DFT results

formula; space group; case; method; remark; result
aqueous Si(CH3)2(NH2)-NHSiH3 + HF2⁻ reaction (Si–N cleavage, SiCN cluster model); -; 3 additional explicit waters, etchant concentration 1 mol/L, associative mechanism, alternative to the lowest-energy path located; PBE0-D3(BJ)/SMD//B3LYP-D4; "this method missed its lab check; ωB97M-V's Si-N barriers are far below those from measured etch rates"; Gibbs energy barrier at 25 °C (largest rise from the reactants or any minimum reached first) 83.5 kJ/mol
gaseous NiOI; -; name: iodooxonickel; r2SCAN-D4//ωB97X-D3(BJ); not checked against measurements; adiabatic electron affinity 3.22 eV
gas-phase reaction Li(OtBu) → Li(OH) + Me2C=CH2; -; -; r2SCAN-D4//PBE0-D3(BJ); not checked against measurements; activation enthalpy at 298 K (one step) 235.3 kJ/mol
Cr on Te's site in free-standing monolayer 2H-MoTe2; -; -; rev-vdW-DF2; not checked against measurements; formation energy when neutral (from bcc Cr and solid Te) 3.64 eV
gas-phase dissociative ionization e⁻ + OiPr → iPr + O⁺ + 2 e⁻; -; parent molecule: isopropoxyl radical; B2GP-PLYP-D3(BJ)//ωB97X-D3(BJ); not checked against measurements; thermochemical threshold energy at 0 K 17.44 eV
dissociation of adsorbed CCHCHCHC into adsorbed CCHCHCC and H on the Al/Co-terminated CoAl(110) surface; -; -; optB88-vdW//rev-vdW-DF2; the same calculation in rev-vdW-DF2 missed its lab check; activation barrier from the adsorbed reactant 1.93 eV
clean 2×1 Si(001) with all top-layer sites occupied by antimony; -; neutral Sb atom on Si's site, periodic surface cell, 2.36 nm²; r2SCAN+rVV10; includes a rearrangement of the surface; mean length of the Sb atom's bonds to the host (in the third atomic layer (under a dimer row)) 2.54 Å
amorphous SiO2 surface with an OH density of 4.1 nm⁻²; -; "HfI4 adsorbed on a full inhibitor layer of bis(dimethylamino)dimethylsilane (bound by SiMe2(NMe2)2 + H* → SiC4H12N* + C2H7N; 2.1 per nm²), less one molecule per cell,, simulation cell cross-section 1.45 nm²"; r2SCAN+rVV10; "one patch of a glass that a learned potential made; the reference layer relaxed to a lower form; the slab has a lower form"; "shortest distance from the molecule's Hf to an inhibitor's N 2.63 Å; shortest distance from the molecule's Hf to the surface's O 2.23 Å; height of the precursor's Hf above the undisturbed layer's top heavy atom -0.8 Å; net Bader charge of the adsorbed molecule 0.02 e"
the aqueous cleavage of the Si-O bond of Si(OH)2F-OSi(OH)3 (a cluster model of SiO2) by water (helped by HF); -; 3 further explicit waters, etchant at 1 mol/L, associative path; ωB97M-V/SMD//B3LYP-D4; this method missed its lab check; "Gibbs energy barrier at 25 °C (largest rise from the reactants or any minimum reached first) 78.7 kJ/mol; log10 of the Eyring rate per bond in s⁻¹ (25 °C, 1 mol/L of etchant) -1.0; log10 of the second-order Eyring rate constant per bond in L mol⁻¹ s⁻¹ (25 °C, dilute limit) -1.0"
gas-phase reaction WOCl4(PMe3) → WOCl4 + PMe3; -; -; PBE0-D3(BJ); this method missed its lab check; "bond dissociation enthalpy at 298 K 107.0 kJ/mol; reaction entropy at 298 K and 1 bar 162 J/(mol K)"
Si-Si scission by OH⁻(aq) (Si model cluster: Si(SiH3)2F-SiH3); -; microsolvated by 3 extra waters, 1 mol/L etchant, associative route; LC-ωPBE-D3(BJ)/SMD//B3LYP-D4; this method missed its lab check; "Gibbs energy of the reactant complex relative to the separated reactants (25 °C) 20.1 kJ/mol; Gibbs energy of the first intermediate relative to the separated reactants (adduct, 25 °C) -7.2 kJ/mol; Gibbs energy of the second intermediate relative to the separated reactants (with the bond broken and a new group on the center, 25 °C) 23.2 kJ/mol; Gibbs energy of the third transition state relative to the separated reactants (H transfer, 25 °C) 25.9 kJ/mol; Gibbs energy of the product complex relative to the separated reactants (25 °C) -90.6 kJ/mol"
F diffusion toward the bulk at the tetragonal MoSi2(112) surface with Si termination; -; 1.2 fluorine atoms nm⁻², surface to subsurface (depth ≤ 2.15 Å), most stable site in each region; BEEF-vdW on rescaled rev-vdW-DF2 geometries; "not checked against measurements; the saddle leads to a state with a displaced host atom"; overall barrier (without zero-point energy) 5.09 eV
a-InGaZnO (In:Ga:Zn = 1:3:6); -; "Ga atom (bonded to 5 O; 3.62 Å from the defect) at an O vacancy (charge +2; the missing O was bonded to 1 In and 3 Zn; nearest metals Zn at 2.2 Å, In at 2.4 Å, Zn at 2.8 Å, Ga at 3.0 Å and Zn at 3.0 Å)"; HSE06 on r2SCAN geometries; "such values missed their lab check; a learned potential made the glass"; quadrupole coupling C_Q of ⁷¹Ga -21.1 MHz
monoclinic HfO2; P21/c; C on O's site, charge +3, at a 3-fold site of O, C1 symmetry; r2SCAN meta-GGA; -; "mean distance from C to 2 O neighbours (for the defect's C) 1.402 Å; net spin moment 1 μB"
zinc-blende GaAs; F-43m; Cl on As's site, charge +1, spin 1/2, about C3v symmetry, nucleus: As with 4 Ga at 2.45 Å, 6.16 Å from the atom with the most spin, mean of 3 alike; HSE06 hybrid DFT; this charge is never the stable one; "quadrupole coupling eQVzz/h of ⁷⁵As 3.47 MHz; field-gradient asymmetry η 0.77; net spin on the atom (in its Voronoi cell) 0.021 electrons; net s spin on the atom (in its PAW sphere) 0.004 electrons; net p spin on the atom (in its PAW sphere) 0.008 electrons"
an isolated pair of neutral Cl and Ca atoms; -; lowest electronic state found, classical scattering by the repulsive part of the potential, by centre-of-mass energy; scalar-relativistic MP2; not checked against measurements; "momentum-transfer cross section (at 100 eV) 3.53 Å²; momentum-transfer cross section (at 300 eV) 2.01 Å²"